{"compound": "AgGaP2Se6", "space_group": "P-31c, No. 163", "system": "+0.5% equibiaxial strain in (0001)", "method": "CHGNet 0.3.0+D3(BJ) (machine-learned potential)", "energy relative to the unstrained cell [meV/atom]": 0.223, "mean in-plane stress, positive in tension [GPa]": 0.265}